Relaxed structures from a DFT study of randomly placed F atoms on Ni sites in NiAl (Pm-3m); 2.8 per 100 lattice sites, or 6% of the Ni sites

They can include metastable forms, forms that only their symmetry keeps from distorting, and reference structures, such as a clean host or a free molecule. Many lattices were held, and may come from another functional. Learned potentials proposed many of the starting structures, and made any amorphous part.

A periodic cell (106 Al, 6 F and 100 Ni atoms), relaxed in PBEsol with the lattice free:
212
Lattice="0.0159 -11.466 5.7404 2.8643 -5.7432 -11.4934 14.3555 2.8564 2.8896" pbc="T T T"
Al 4.26 -7.183 -10.04
Al 10.009 -4.333 -10.008
Ni 5.803 -8.555 -8.671
Ni 2.807 -5.686 -8.581
Ni 5.526 -5.713 -8.61
Ni 11.516 -5.744 -8.61
F 8.133 -6.17 -8.388
Al 4.209 -9.94 -7.297
Al 4.319 -12.951 -7.184
Al 7.263 -10.026 -7.22
Al 4.323 -7.238 -7.152
Al 10.058 -7.161 -7.181
Al 12.921 -7.176 -7.157
Al 4.292 -4.263 -7.164
Al 7.166 -4.283 -7.174
Al 10.031 -4.301 -7.184
Al 12.882 -4.27 -7.2
Al 15.781 -4.294 -7.188
Al 7.133 -7.221 -7.105
F 5.714 -10.838 -6.566
Ni 14.377 -2.837 -5.907
Ni 5.761 -14.364 -5.774
Ni 2.884 -14.305 -5.762
Ni 2.813 -11.392 -5.809
Ni 8.674 -11.445 -5.753
Ni 8.69 -8.578 -5.767
Ni 14.387 -8.589 -5.754
Ni 2.965 -5.77 -5.753
Ni 5.77 -5.691 -5.761
Ni 11.432 -5.722 -5.754
Ni 8.62 -2.903 -5.758
Ni 11.477 -11.485 -5.737
Ni 11.479 -8.603 -5.73
F 16.731 -6.181 -5.685
Ni 14.154 -5.627 -5.701
Ni 2.829 -2.897 -5.733
Ni 11.518 -2.852 -5.701
Ni 5.727 -2.84 -5.681
Ni 2.777 -8.571 -5.65
Ni 8.641 -5.721 -5.613
F 5.743 -9.228 -5.064
Al 4.353 -12.861 -4.371
Al 7.153 -12.859 -4.365
Al 4.293 -15.755 -4.339
Al 7.194 -15.76 -4.305
Al 10.051 -12.912 -4.316
Al 12.917 -12.903 -4.304
Al 4.249 -10.05 -4.277
Al 7.251 -10.053 -4.271
Al 15.789 -10.054 -4.325
Al 10.071 -10.031 -4.293
Al 12.925 -10.037 -4.316
Al 10.077 -7.163 -4.261
Al 12.902 -7.18 -4.301
Al 15.744 -7.174 -4.308
Al 4.328 -7.138 -4.282
Al 7.209 -7.133 -4.271
Al 1.429 -4.312 -4.314
Al 4.304 -4.302 -4.288
Al 7.188 -4.29 -4.273
Al 10.05 -4.276 -4.271
Al 12.884 -4.257 -4.256
Al 15.754 -4.272 -4.263
Al 10.043 -1.43 -4.311
Al 12.906 -1.409 -4.302
Al 15.784 -1.407 -4.293
F 14.331 -3.274 -3.284
Ni 5.78 -14.362 -2.907
Ni 2.894 -14.325 -2.917
Ni 8.605 -14.29 -2.875
Ni 11.457 -14.345 -2.882
Ni 14.357 -14.319 -2.897
Ni 2.885 -11.522 -2.882
Ni 5.745 -11.483 -2.869
Ni 8.626 -11.52 -2.868
Ni 11.488 -11.468 -2.874
Ni 14.361 -11.448 -2.883
Ni 2.924 -8.58 -2.89
Ni 8.583 -8.6 -2.879
Ni 11.496 -8.615 -2.853
Ni 14.362 -8.636 -2.86
Ni 2.84 -5.712 -2.858
Ni 5.755 -5.736 -2.851
Ni 14.371 -5.896 -2.829
Ni 8.651 -5.708 -2.84
Ni 11.546 -5.696 -2.836
Ni 5.753 -2.962 -2.823
Ni 2.896 -2.849 -2.846
Ni 8.601 -2.812 -2.837
Ni 11.399 -2.84 -2.828
Ni 5.791 -8.485 -2.666
Al 4.301 -12.945 -1.46
Al 12.911 -12.889 -1.46
Al 15.813 -12.877 -1.472
Al 1.45 -10.048 -1.46
Al 4.314 -10.027 -1.465
Al 4.331 -1.409 -1.451
Al 7.183 -12.915 -1.432
Al 10.061 -12.905 -1.419
Al 12.926 -10.051 -1.425
Al 7.2 -10.048 -1.432
Al 10.037 -10.043 -1.44
Al 15.801 -10.043 -1.437
Al 1.428 -7.183 -1.436
Al 10.072 -7.174 -1.43
Al 12.913 -7.199 -1.403
Al 15.781 -7.203 -1.375
Al 4.305 -7.146 -1.41
Al 7.229 -7.143 -1.378
Al 1.458 -4.276 -1.431
Al 4.307 -4.297 -1.4
Al 7.201 -4.299 -1.393
Al 10.058 -4.297 -1.401
Al 12.913 -4.304 -1.383
Al 15.783 -4.292 -1.374
Al 12.948 -1.452 -1.421
Al 1.452 -1.413 -1.434
Al 7.189 -1.441 -1.4
Al 10.068 -1.433 -1.36
Ni 5.7 -11.491 -0.174
Ni 2.87 -8.623 -0.053
Ni 2.927 -11.464 0.004
Ni 8.588 -11.477 0.036
Ni 11.477 -11.457 -0.015
Ni 14.358 -11.508 0.015
Ni 5.777 -8.659 0.048
Ni 8.646 -8.606 0.013
Ni 11.482 -8.624 0.008
Ni 14.363 -8.636 0.027
Ni 2.87 -5.758 -0.032
Ni 11.471 -5.755 0.041
Ni 5.766 -5.738 0.008
Ni 8.659 -5.739 0.015
Ni 14.339 -5.72 -0.007
Ni 8.648 -2.876 0.046
Ni 11.521 -2.87 0.018
Ni 2.871 -2.816 0.028
Ni 5.744 -2.82 0.039
Ni 0.005 -0.026 0.008
Ni 2.923 0.03 0.034
Ni 5.753 0.004 -0.009
Ni 8.584 0.016 0.014
Ni 11.504 0.005 0.035
Ni 14.362 -0.024 0.028
Ni 14.356 -2.869 0.075
Al 1.451 -12.898 1.437
Al 4.296 -12.914 1.44
Al 10.075 -10.051 1.445
Al 1.45 -10.039 1.409
Al 4.303 -10.029 1.429
Al 12.922 -10.043 1.443
Al 15.811 -10.047 1.448
Al 1.431 -7.249 1.363
Al 4.332 -7.197 1.39
Al 7.215 -7.165 1.445
Al 12.923 -7.192 1.44
Al 1.479 -4.289 1.405
Al 4.307 -4.323 1.415
Al 7.212 -4.336 1.432
Al 7.202 -1.426 1.448
Al 12.923 1.442 1.441
Al 7.195 -12.919 1.45
Al 7.192 -10.052 1.454
Al 10.059 -7.194 1.464
Al 10.067 -4.299 1.47
Al 12.924 -4.311 1.477
Al 4.343 -1.385 1.469
Al 10.072 -1.428 1.46
Al 12.91 -1.434 1.463
Al 10.054 1.434 1.454
F 6.22 -11.5 2.391
Ni 2.838 -5.862 2.648
Ni 5.798 -3.029 2.834
Ni 14.349 0.007 2.818
Ni 8.815 -11.471 2.947
Ni 11.536 -11.493 2.904
Ni 2.855 -11.449 2.858
Ni 14.356 -11.436 2.894
Ni 8.61 -8.668 2.885
Ni 2.912 -8.6 2.885
Ni 11.49 -8.615 2.884
Ni 14.371 -8.636 2.869
Ni 5.776 -8.525 2.856
Ni 0.102 -5.91 2.851
Ni 5.726 -5.775 2.887
Ni 8.657 -5.752 2.892
Ni 14.338 -5.792 2.858
Ni 11.497 -5.749 2.895
Ni 11.488 -2.877 2.893
Ni 8.589 -2.836 2.884
Ni 14.373 -2.825 2.904
Ni 11.498 0.002 2.938
Al 4.359 -10.06 4.266
Al 1.452 -10.041 4.316
Al 7.197 -10.027 4.331
Al 12.941 -10.025 4.337
Al 4.342 -7.192 4.317
Al 7.212 -7.178 4.318
Al 10.057 -7.19 4.324
Al 12.928 -7.188 4.319
Al 7.233 -4.319 4.31
Al 10.058 -4.294 4.322
Al 12.932 -4.324 4.314
Al 12.936 -1.434 4.32
Al 10.098 -10.02 4.358
Ni 11.471 -5.743 5.743
Ni 5.752 -8.625 5.751
Ni 8.623 -8.609 5.779
Ni 11.514 -8.588 5.788
Ni 14.398 -8.581 5.752
Ni 14.369 -5.775 5.755
Al 12.945 -7.161 7.196

A periodic cell (106 Al, 6 F and 100 Ni atoms), relaxed in PBEsol with the lattice free:
212
Lattice="-2.857 5.7371 -11.4743 2.8809 -11.4581 -5.7351 -14.4004 -2.8761 0.0251" pbc="T T T"
F -2.389 -5.704 -16.794
Al -7.215 -7.173 -15.76
Al -12.959 -7.133 -15.784
Al -10.05 -7.13 -15.764
Al -4.295 -7.141 -15.811
Al -7.172 -4.288 -15.765
Al -4.318 -4.297 -15.766
Al -1.429 -4.282 -15.803
Ni -5.751 -5.77 -14.362
Ni -0.003 -5.694 -14.397
Ni -2.864 -2.921 -14.382
Ni -11.645 -8.518 -14.32
Ni -11.5 -5.767 -14.331
Ni -14.38 -5.73 -14.317
Ni -8.614 -5.693 -14.319
Ni -14.371 -2.874 -14.308
Ni -11.509 -2.887 -14.323
Ni -8.626 -2.88 -14.325
Ni -5.746 -2.855 -14.35
Ni -2.872 -5.739 -14.162
Al -12.955 -10.015 -12.9
Al -9.995 -9.981 -12.893
Al -12.976 -7.152 -12.858
Al -7.162 -7.208 -12.879
Al -1.389 -7.152 -12.921
Al -10.054 -7.127 -12.883
Al -4.331 -7.114 -12.913
Al -12.932 -4.314 -12.894
Al -10.075 -4.305 -12.886
Al -7.165 -4.305 -12.908
Al -4.332 -4.267 -12.902
Al -1.407 -4.286 -12.898
Al -1.434 -1.452 -12.932
Al -15.823 -1.44 -12.892
Al -12.922 -1.439 -12.883
Al -10.077 -1.441 -12.894
Al -7.168 -1.438 -12.912
Al -4.289 -1.446 -12.914
Al -7.189 1.416 -12.909
Al -4.256 1.409 -12.924
F -3.464 -8.616 -12.165
Ni -11.516 2.889 -11.582
Ni -11.444 -8.59 -11.501
Ni 0.012 -8.588 -11.492
Ni -8.596 -5.742 -11.465
Ni -2.895 -5.676 -11.455
Ni -0.005 -5.743 -11.457
Ni -14.387 -2.889 -11.538
Ni -8.613 -2.88 -11.508
Ni -2.863 -2.89 -11.489
Ni -8.611 -0.026 -11.461
Ni -5.72 -0.003 -11.512
Ni -2.807 -0.025 -11.452
Ni -5.706 2.796 -11.54
Ni -8.621 2.899 -11.469
Ni -2.879 2.929 -11.512
Ni -8.624 -8.567 -11.366
Ni -14.389 -5.715 -11.429
Ni -11.524 -5.714 -11.437
Ni -5.73 -5.669 -11.442
Ni -11.509 -2.892 -11.422
Ni -5.772 -2.877 -11.437
Ni -14.379 -0.049 -11.413
Ni -11.491 0.045 -11.45
Ni -14.332 2.884 -11.422
F -5.152 -8.612 -10.753
Al -1.475 -7.199 -10.071
Al -10.038 -1.46 -10.066
Al -7.174 -1.42 -10.056
Al -4.317 -1.45 -10.07
Al -7.154 1.443 -10.079
Al -4.276 1.399 -10.076
Al -1.432 1.444 -10.063
Al -10.068 1.472 -10.079
Al -4.26 4.339 -10.103
Al -4.283 -10.104 -9.971
Al -12.939 -10.031 -10.044
Al -10.078 -10.032 -10.031
Al -7.199 -10.042 -9.996
Al -12.942 -7.173 -10.027
Al -10.091 -7.141 -10.011
Al -7.194 -7.136 -10.007
Al -4.301 -7.105 -9.965
Al -12.996 -4.289 -9.999
Al -10.038 -4.299 -10.013
Al -7.215 -4.275 -9.997
Al -4.298 -4.282 -10.02
Al -1.431 -4.299 -10.042
Al -1.431 -1.456 -10.041
Al -12.931 -1.439 -10.036
Al -15.818 1.427 -10.022
Al -12.9 1.469 -10.044
Ni -5.659 2.931 -8.862
Ni -8.683 0.2 -8.655
Ni -11.504 -11.457 -8.622
Ni -8.654 -11.45 -8.59
Ni -5.772 -11.424 -8.607
Ni -11.507 -8.592 -8.607
Ni -8.612 -8.572 -8.602
Ni -2.872 -8.608 -8.554
Ni -0.009 -8.593 -8.619
Ni -8.641 -5.757 -8.565
Ni -11.522 -5.687 -8.586
Ni -5.777 -5.745 -8.592
Ni -2.846 -5.721 -8.612
Ni 0.001 -5.726 -8.635
Ni -11.546 -2.912 -8.591
Ni -5.667 -2.89 -8.595
Ni -0.018 -2.905 -8.601
Ni -2.869 -2.844 -8.595
F -14.863 -2.354 -8.597
Ni -11.43 -0.233 -8.586
Ni -3.025 -0.084 -8.598
Ni -5.783 -0.028 -8.59
Ni -14.284 0.215 -8.585
F -11.857 2.366 -8.625
Ni -2.866 2.819 -8.598
Ni -8.58 2.887 -8.649
Ni -5.847 -8.581 -8.367
F -8.573 -2.419 -8.18
Al -10.048 -12.873 -7.182
Al -12.949 -10.023 -7.183
Al -10.092 -10.03 -7.161
Al 1.449 -10.01 -7.222
Al -12.948 -7.18 -7.162
Al -1.435 -7.146 -7.182
Al -12.999 -4.293 -7.161
Al -4.298 -4.324 -7.151
Al -1.437 -4.311 -7.156
Al -7.19 -1.48 -7.176
Al -7.183 1.352 -7.207
Al -4.307 1.412 -7.187
Al -1.417 1.422 -7.177
Al -7.227 -10.05 -7.113
Al -4.318 -10.025 -7.146
Al -1.392 -10.044 -7.147
Al -10.096 -7.172 -7.149
Al -4.309 -7.163 -7.135
Al -7.223 -7.146 -7.091
Al -10.082 -4.331 -7.138
Al -7.188 -4.331 -7.137
Al -10.025 -1.478 -7.144
Al -4.318 -1.471 -7.133
Al -1.439 -1.465 -7.141
Al -12.924 -1.432 -7.132
Al -9.98 1.5 -7.089
Ni 0.006 -8.509 -5.756
Ni -11.489 -2.89 -5.763
Ni -5.792 -2.883 -5.754
Ni -14.406 -0.033 -5.777
Ni -2.85 0.011 -5.756
Ni -11.457 0.07 -5.761
Ni -11.572 -11.501 -5.742
Ni -8.654 -11.451 -5.719
Ni -5.735 -11.477 -5.709
Ni -2.9 -11.456 -5.732
Ni -11.521 -8.62 -5.708
Ni -8.67 -8.601 -5.721
Ni -5.77 -8.608 -5.676
Ni -2.835 -8.608 -5.749
Ni -11.536 -5.758 -5.717
Ni -8.654 -5.695 -5.709
Ni -5.741 -5.736 -5.698
Ni -2.871 -5.743 -5.71
Ni 0.014 -5.744 -5.741
Ni -2.88 -2.903 -5.701
Ni 0.02 -2.875 -5.75
Ni -8.581 -0.111 -5.724
Ni -5.772 -0.074 -5.716
Ni -14.376 -2.874 -5.63
Ni -8.638 -2.912 -5.525
Al -4.351 1.461 -4.352
Al -10.093 -10.048 -4.288
Al -7.217 -10.034 -4.282
Al -12.956 -7.189 -4.284
Al -10.082 -7.178 -4.283
Al -7.216 -7.171 -4.277
Al -4.309 -7.175 -4.291
Al -1.438 -7.163 -4.291
Al 1.447 -7.164 -4.302
Al -12.941 -4.316 -4.279
Al -10.107 -4.329 -4.256
Al -4.321 -4.307 -4.279
Al -1.427 -4.304 -4.298
Al -4.309 -1.456 -4.301
Al -1.433 -1.45 -4.309
Al -12.924 -1.422 -4.305
Al -10.097 -1.432 -4.279
Al -1.426 1.45 -4.318
Al -7.172 -4.326 -4.246
Al -7.175 -1.464 -4.245
Ni -2.868 -5.729 -2.861
Ni 0.009 -5.749 -2.874
Ni -11.517 -2.876 -2.858
Ni 0.023 -2.879 -2.893
Ni -2.874 0.012 -2.937
Ni -11.518 -5.768 -2.843
Ni -5.755 -5.771 -2.849
Ni -8.644 -5.747 -2.844
Ni -14.392 -2.871 -2.847
Ni -8.652 -2.869 -2.827
Ni -5.738 -2.863 -2.826
Ni -2.874 -2.871 -2.832
Ni -5.691 -0.001 -2.839
Al -1.421 -1.43 -1.488
Al -12.909 -4.33 -1.431
Al -10.096 -4.321 -1.423
Al -7.183 -4.311 -1.433
Al -10.093 -1.411 -1.438
Al -7.192 -1.414 -1.446
Al -4.282 -1.417 -1.417
Ni -14.213 -2.873 -0.069

A periodic cell (106 Al, 6 F and 100 Ni atoms), relaxed in PBEsol with the lattice free:
212
Lattice="0.0083 -5.7507 11.4863 -8.6054 8.6112 5.7295 -11.4827 -8.6141 -2.8739" pbc="T T T"
Al -12.912 -7.163 -1.453
Al -10.025 -7.157 -1.463
Ni -11.463 -8.576 -0.03
Ni -14.336 -5.759 -0.005
Ni -11.424 -5.73 -0.041
Ni -8.576 -2.906 -0.04
Ni -5.714 -2.854 0.016
Ni -8.525 -5.747 0.18
Al -10.054 -7.166 1.438
Al -12.859 -7.148 1.421
Al -12.906 -4.324 1.414
Al -10.011 -4.312 1.431
Al -4.296 -4.314 1.435
Al -12.909 -1.431 1.42
Al -10.017 -1.43 1.405
Al -7.164 -1.442 1.445
Al -4.313 -1.401 1.415
Al -1.395 -1.387 1.389
Al -4.292 1.44 1.443
Al -15.739 -4.348 1.476
Al -7.132 -4.279 1.482
Ni -8.631 -8.657 2.687
Ni -2.846 -2.796 2.678
Ni -17.225 -2.861 2.834
Ni -11.454 -2.854 2.77
Ni -14.395 0.054 2.803
Ni -11.46 -8.644 2.911
Ni -14.315 -5.803 2.912
Ni -8.571 -5.79 2.906
Ni -11.444 -5.687 2.899
Ni -5.712 -5.745 2.877
Ni -14.271 -2.901 2.905
Ni -5.671 -2.857 2.919
Ni -8.619 -2.849 2.874
Ni -17.217 -0.086 2.895
Ni -11.457 -0.025 2.871
Ni -8.6 -0.002 2.874
Ni -5.744 0.037 2.862
Ni -2.846 -0.011 2.889
Ni -5.741 2.844 2.901
Ni -8.609 2.856 2.874
Al -12.976 -10.06 4.295
Al -10.038 -10.055 4.294
Al -12.885 -7.187 4.294
Al -10.001 -7.216 4.302
Al -7.14 -7.171 4.332
Al -15.78 -4.315 4.286
Al -12.839 -4.272 4.299
Al -10.01 -4.296 4.291
Al -7.159 -4.302 4.296
Al -4.307 -4.309 4.329
Al -18.675 -1.454 4.292
Al -10.064 -1.455 4.313
Al -15.777 -1.436 4.277
Al -12.916 -1.398 4.264
Al -7.16 -1.41 4.299
Al -4.299 -1.409 4.291
Al -1.396 -1.409 4.287
Al -15.744 1.429 4.3
Al -12.915 1.43 4.29
Al -10.041 1.429 4.296
Al -7.169 1.405 4.336
Al -4.297 1.444 4.306
Al -12.909 4.303 4.303
Al -10.037 4.295 4.299
Al -7.193 4.261 4.338
F -2.872 -3.322 5.229
F -8.524 -8.132 5.308
Ni -2.825 0.035 5.646
Ni -11.521 -8.633 5.734
F -14.849 -8.116 5.735
Ni -11.419 -5.955 5.749
Ni -14.229 -5.539 5.736
F -11.846 -3.312 5.742
Ni -17.23 -2.875 5.705
Ni -5.823 -2.87 5.742
Ni -14.472 -2.819 5.709
Ni -8.558 -2.849 5.736
Ni -14.299 -0.057 5.74
Ni -17.21 0.046 5.668
Ni -11.485 0.038 5.732
Ni -8.654 -0.038 5.74
Ni -11.482 2.841 5.738
Ni -8.618 2.835 5.743
Ni -14.36 2.862 5.73
Ni -11.477 5.736 5.71
Ni -8.631 5.724 5.74
Ni -11.46 -11.439 5.766
Ni -5.733 -5.742 5.763
Ni -8.631 -5.543 5.784
Ni -5.667 -0.033 5.799
Ni -5.751 2.869 5.765
Al -12.975 -10.001 7.138
Al -9.967 -10.015 7.123
Al -15.764 -4.291 7.141
Al -4.234 -1.493 7.127
Al -18.659 -1.443 7.112
Al -15.771 -7.182 7.176
Al -12.887 -7.187 7.22
Al -10.02 -7.184 7.221
Al -7.138 -7.157 7.202
Al -4.31 -7.21 7.231
Al -12.855 -4.281 7.191
Al -10.032 -4.279 7.209
Al -7.149 -4.291 7.22
Al -4.323 -4.325 7.198
Al -1.426 -4.287 7.192
Al -10.066 -1.462 7.161
Al -15.782 -1.437 7.154
Al -12.899 -1.407 7.191
Al -7.198 -1.434 7.174
Al -15.73 1.402 7.184
Al -12.91 1.431 7.194
Al -10.057 1.433 7.186
Al -7.186 1.414 7.165
Al -4.278 1.429 7.165
Al -10.048 4.285 7.159
Al -7.183 4.295 7.172
Ni -17.222 -5.688 8.427
Ni -11.652 -11.464 8.529
Ni -14.288 -2.867 8.539
Ni -11.416 -8.693 8.596
Ni -5.783 -8.667 8.591
Ni -14.372 -5.788 8.61
Ni -8.575 -5.769 8.613
Ni -11.459 -5.683 8.606
Ni -2.86 -5.721 8.583
Ni -20.021 -2.868 8.587
Ni -17.224 -2.879 8.627
Ni -8.624 -2.872 8.622
Ni -2.882 -2.91 8.643
Ni -5.704 -2.806 8.589
Ni -5.91 -0.05 8.622
Ni -11.444 -0.034 8.605
Ni -8.637 -0.003 8.615
Ni -5.707 2.82 8.576
Ni -8.62 2.854 8.596
Ni -8.654 5.734 8.604
Ni -14.346 -8.627 8.699
Ni -8.572 -8.534 8.664
Ni -5.713 -5.74 8.661
Ni -11.449 -2.854 8.715
Ni -14.369 -0.002 8.675
Ni -11.474 2.894 8.656
F -9.089 -11.483 9.061
Al -10.011 -10.051 10.042
Al -12.865 -7.19 10.037
Al -4.3 -7.187 10.05
Al -18.655 -4.31 10.029
Al -15.744 -4.301 10.005
Al -7.161 -4.296 10.046
Al -1.447 -4.32 10.044
Al -15.756 -1.46 10.024
Al -12.891 1.413 10.046
Al -7.195 1.437 10.046
Al -10.027 4.299 10.049
Al -7.18 4.312 9.995
Al -12.907 -10.056 10.063
Al -7.132 -10.064 10.067
Al -15.777 -7.17 10.064
Al -10.043 -7.17 10.056
Al -7.139 -7.171 10.079
Al -12.914 -4.297 10.054
Al -10.014 -4.315 10.075
Al -4.313 -4.316 10.064
Al -12.917 -1.455 10.064
Al -7.183 -1.454 10.079
Al -10.021 -1.436 10.08
Al -4.325 -1.438 10.067
Al -10.034 1.423 10.057
F -17.217 -6.264 11.03
Ni -17.207 -2.886 11.412
Ni -14.378 -8.595 11.48
Ni -11.46 -8.631 11.495
Ni -8.598 -5.752 11.486
Ni -14.254 -5.744 11.477
Ni -11.473 -5.741 11.482
Ni -5.74 -5.736 11.496
Ni -2.861 -5.738 11.492
Ni -14.397 -2.886 11.522
Ni -11.461 -2.856 11.486
Ni -8.581 -2.878 11.506
Ni -5.725 -2.898 11.503
Ni -2.898 -2.851 11.454
Ni -14.248 -0.022 11.505
Ni -11.477 -0.032 11.507
Ni -8.614 -0.016 11.494
Ni -5.705 0.038 11.48
Ni -11.47 2.692 11.537
Ni -8.607 2.896 11.518
Al -18.601 -4.344 12.833
Al -15.744 -7.219 12.943
Al -15.851 -4.326 12.896
Al -12.888 -4.309 12.916
Al -10.031 -4.319 12.922
Al -7.171 -4.317 12.927
Al -12.896 -1.46 12.936
Al -4.305 -1.462 12.939
Al -15.843 -1.443 12.914
Al -10.018 -1.445 12.946
Al -7.152 -1.448 12.922
Al -10.023 1.388 12.944
Al -7.171 1.432 12.909
Ni -20.007 -5.682 14.295
Ni -14.309 -2.884 14.344
Ni -11.476 -2.892 14.349
Ni -8.68 2.859 14.346
Ni -5.719 -0.204 14.432
Ni -11.46 -0.013 14.391
Ni -8.53 -0.001 14.372
Al -10.034 1.432 15.791
Al -7.173 1.408 15.801
